r²SCAN+rVV10 gives Ir(111)-supported Pt5 cluster (energetically preferred 3D or upright adsorption geometry) a shortest Pt-Pt distance within the cluster of 2.61 Å, a shortest distance to a surface Ir atom of 2.57 Å, a net Bader charge on the cluster of -0.42 e, a net Hirshfeld spin moment on the cluster of 0.0 μB and an adhesion energy against the free cluster frozen in this shape (positive if bound) of 12.77 eV.
GGA-PBEsol predicts that Pt_3 on clean distorted-cubic TaN(100) (minimum-energy surface-parallel geometry) (remark: a soft, vacancy-free slab, unlike the real crystal) has a shortest Pt-Pt distance within the cluster of 2.58 Å, a shortest distance to a surface N atom of 2.62 Å, a net Bader charge on the cluster of -1.67 e, a net Hirshfeld spin moment on the cluster of 0.0 μB and an adhesion energy against the free cluster frozen in this shape (positive if bound) of 10.39 eV.
r²SCAN+rVV10 gives the GaAs(110)-supported Pt_3 cluster (bare support) (most stable structure found, including reactions with the surface) (remark: it reacts with the surface, and a lower structure may well be missing) a shortest Pt-Pt distance within the cluster of 2.78 Å, a shortest distance to a surface Ga atom of 2.41 Å, a net Bader charge on the cluster of -1.95 e, a net Hirshfeld spin moment on the cluster of 0.0 μB and an adhesion energy against the free cluster frozen in this shape (positive if bound) of 12.49 eV.
r²SCAN+rVV10 gives Pt_5 cluster on 1L-WS2 (energetically preferred 3D or upright adsorption geometry) a shortest Pt-Pt distance within the cluster of 2.54 Å, a shortest distance to a surface S atom of 2.16 Å, a net Bader charge on the cluster of -0.05 e, a net Hirshfeld spin moment on the cluster of 1.8 μB and an adhesion energy against the free cluster frozen in this shape (positive if bound) of 5.25 eV.
r²SCAN+rVV10 gives Al(111)-supported Pt4 cluster (minimum-energy surface-parallel geometry) a shortest Pt-Pt distance within the cluster of 2.70 Å, a shortest distance to a surface Al atom of 2.34 Å, a net Hirshfeld spin moment on the cluster of 0.0 μB and an adhesion energy against the free cluster frozen in this shape (positive if bound) of 18.49 eV.
r²SCAN+rVV10 gives a cluster of 2 Pt atoms on TiN(111) where the next N layer is replaced in full by F (most stable structure found, including reactions with the surface) (remark: may include a change of the surface itself; it reacts with the surface, and a lower structure may well be missing; an idealized termination) a shortest Pt-Pt distance within the cluster of 2.59 Å, a shortest distance to a surface Ti atom of 2.19 Å, a net Bader charge on the cluster of -1.53 e, a net Hirshfeld spin moment on the cluster of 0.0 μB and an adhesion energy against the free cluster frozen in this shape (positive if bound) of 5.94 eV.
r²SCAN+rVV10 gives Pt ad-cluster of 5 atoms on a freestanding MoS2 sheet one layer thick, lacking one in 16 of its top S atoms (energetically preferred 3D or upright adsorption geometry) a shortest Pt-Pt distance within the cluster of 2.53 Å, a shortest distance to a surface S atom of 2.21 Å, a net Bader charge on the cluster of -0.29 e, a net Hirshfeld spin moment on the cluster of 1.9 μB and an adhesion energy against the free cluster frozen in this shape (positive if bound) of 8.71 eV.
r²SCAN+rVV10 predicts that a supported Pt_5 cluster on bare WC(0001), W-terminated (minimum-energy surface-parallel geometry) has a shortest Pt-Pt distance within the cluster of 2.82 Å, a shortest distance to a surface W atom of 2.52 Å, a net Bader charge on the cluster of -3.60 e, a net Hirshfeld spin moment on the cluster of 0.0 μB and an adhesion energy against the free cluster frozen in this shape (positive if bound) of 26.37 eV.
r²SCAN+rVV10 gives a 2-atom Pt cluster on bare NiSi(010), in the setting Pnma, whose b is the shortest axis (most stable structure found, including reactions with the surface) (remark: may include a change of the surface itself; it reacts with the surface, and a lower structure may well be missing; the thin slab distorts; the surface is metastable, as it has a lower form) a shortest Pt-Pt distance within the cluster of 2.95 Å, a shortest distance to a surface Si atom of 2.31 Å, a net Bader charge on the cluster of -2.21 e, a net Hirshfeld spin moment on the cluster of 0.0 μB and an adhesion energy against the free cluster frozen in this shape (positive if bound) of 12.39 eV.
r²SCAN+rVV10 predicts that a 3-atom Pt cluster on Ru(0001), with a full layer of H in fcc hollows (most stable structure found, including reactions with the surface) (remark: it reacts with the surface, and a lower structure may well be missing) has a shortest Pt-Pt distance within the cluster of 2.69 Å, a shortest distance to a surface H atom of 1.65 Å, a net Bader charge on the cluster of -0.15 e, a net Hirshfeld spin moment on the cluster of 0.0 μB and an adhesion energy against the free cluster frozen in this shape (positive if bound) of 10.28 eV.
GGA-PBEsol predicts that Pt_4 on clean tetragonal W2N(001) (β-Mo2N structure) (minimum-energy surface-parallel geometry) (remark: the surface is metastable, as it has a lower form) has a shortest Pt-Pt distance within the cluster of 2.59 Å, a shortest distance to a surface N atom of 2.47 Å, a net Bader charge on the cluster of -2.46 e, a net Hirshfeld spin moment on the cluster of 0.0 μB and an adhesion energy against the free cluster frozen in this shape (positive if bound) of 18.51 eV.
r²SCAN+rVV10 gives an adsorbed platinum cluster of 4 atoms on clean α-Al2O3(0001) (energetically preferred 3D or upright adsorption geometry) a shortest Pt-Pt distance within the cluster of 2.39 Å, a shortest distance to a surface O atom of 2.11 Å, a net Bader charge on the cluster of -0.52 e, a net Hirshfeld spin moment on the cluster of 1.7 μB and an adhesion energy against the free cluster frozen in this shape (positive if bound) of 5.70 eV.
r²SCAN+rVV10 predicts that a 2-atom Pt cluster on monolayer 1T-SnS2 (lowest form found, including any reaction with the surface) (remark: it reacts with the surface, and a lower structure may well be missing) has a shortest Pt-Pt distance within the cluster of 2.66 Å, a shortest distance to a surface S atom of 2.25 Å, a net Bader charge on the cluster of -0.01 e, a net Hirshfeld spin moment on the cluster of 0.0 μB and an adhesion energy against the free cluster frozen in this shape (positive if bound) of 7.49 eV.
r²SCAN+rVV10 predicts that Pt_5/graphene (energetically preferred 3D or upright adsorption geometry) has a shortest Pt-Pt distance within the cluster of 2.39 Å, a shortest distance to a surface C atom of 2.18 Å, a net Bader charge on the cluster of 0.03 e, a net Hirshfeld spin moment on the cluster of 2.0 μB and an adhesion energy against the free cluster frozen in this shape (positive if bound) of 2.62 eV.
r²SCAN+rVV10 predicts that Ag(111)-supported Pt2 cluster (energetically preferred 3D or upright adsorption geometry) has a shortest Pt-Pt distance within the cluster of 2.35 Å, a shortest distance to a surface Ag atom of 2.56 Å, a net Bader charge on the cluster of -0.47 e, a net Hirshfeld spin moment on the cluster of 1.1 μB and an adhesion energy against the free cluster frozen in this shape (positive if bound) of 2.94 eV.
r²SCAN+rVV10 gives a 3-atom Pt cluster on bare monoclinic HfO2(-111) (lowest flat-lying form) a shortest Pt-Pt distance within the cluster of 2.44 Å, a shortest distance to a surface O atom of 2.11 Å, a net Bader charge on the cluster of -0.14 e, a net Hirshfeld spin moment on the cluster of 0.0 μB and an adhesion energy against the free cluster frozen in this shape (positive if bound) of 4.87 eV.
r²SCAN+rVV10 predicts that a 6-atom Pt cluster on bare ZrN(100) (lowest heaped or upright form) (remark: the program warned about an electronic state) has a shortest Pt-Pt distance within the cluster of 2.49 Å, a shortest distance to a surface N atom of 2.02 Å, a net Bader charge on the cluster of -3.36 e, a net Hirshfeld spin moment on the cluster of 0.0 μB and an adhesion energy against the free cluster frozen in this shape (positive if bound) of 18.75 eV.
r²SCAN+rVV10 gives a 2-atom Pt cluster on Cu(100) (lowest heaped or upright form) a shortest Pt-Pt distance within the cluster of 2.35 Å, a shortest distance to a surface Cu atom of 2.43 Å, a net Bader charge on the cluster of -0.63 e, a net Hirshfeld spin moment on the cluster of 0.9 μB and an adhesion energy against the free cluster frozen in this shape (positive if bound) of 4.45 eV.
r²SCAN+rVV10 predicts that a 3-atom Pt cluster on clean beta-phase Si3N4(0001) (energetically preferred 3D or upright adsorption geometry) (remark: the surface is metastable, as it has a lower form) has a shortest Pt-Pt distance within the cluster of 2.38 Å, a shortest distance to a surface N atom of 1.94 Å, a net Bader charge on the cluster of -0.33 e, a net Hirshfeld spin moment on the cluster of 1.7 μB and an adhesion energy against the free cluster frozen in this shape (positive if bound) of 6.82 eV.
r²SCAN+rVV10 predicts that Pt ad-cluster of 5 atoms on Pt(111) (minimum-energy surface-parallel geometry) has a shortest Pt-Pt distance within the cluster of 2.57 Å, a shortest distance to a surface Pt atom of 2.59 Å, a net Bader charge on the cluster of -0.17 e, a net Hirshfeld spin moment on the cluster of 0.9 μB and an adhesion energy against the free cluster frozen in this shape (positive if bound) of 12.52 eV.
r²SCAN+rVV10 predicts that the MgO(100)-supported Pt_5 cluster (bare support) (minimum-energy surface-parallel geometry) (remark: the program warned about an electronic state; the flat form may be barely stable, or a saddle) has a shortest Pt-Pt distance within the cluster of 2.40 Å, a shortest distance to a surface O atom of 2.05 Å, a net Bader charge on the cluster of -0.76 e, a net Hirshfeld spin moment on the cluster of 0.1 μB and an adhesion energy against the free cluster frozen in this shape (positive if bound) of 4.15 eV.
r²SCAN+rVV10 predicts that a 2-atom Pt cluster adsorbed on Si(111) whose top Si atoms each carry one CH3 (energetically preferred 3D or upright adsorption geometry) has a shortest Pt-Pt distance within the cluster of 2.31 Å, a shortest distance to a surface H atom of 2.01 Å, a net Bader charge on the cluster of -0.12 e, a net Hirshfeld spin moment on the cluster of 2.0 μB and an adhesion energy against the free cluster frozen in this shape (positive if bound) of 1.06 eV.